DFT results

We ran r2SCAN on Ti3Sn11O7 (C2/m, #12) and found that its atomic volume is 20 A^3/atom.
When Zn16Zr15TiN32 (Pm, #6) is calculated with r²SCAN, for one domain at 0 K, the absolute value of the piezoelectric charge constant d_33 along the c axis is 38.2 pC/N.
When La5Sb3 (P63/mcm) (wavelength: 555, thickness: 10) is calculated with r2SCAN, the b* is -3, the C* value in CIELAB colour space is 3, the flat-surface solar absorptance is 56 %, the light transmittance τ_v of a layer of thickness 10 nm under daylight illumination is 42 %, the width of the photon-energy range with indefinite permittivity is 0.00 eV and the reflectance contrast between polarisations at 555 nm is 3 points.
When SrTl4Te (Cmcm, #63) is calculated with PBEsol, the formation enthalpy is -0.5 eV atom⁻¹.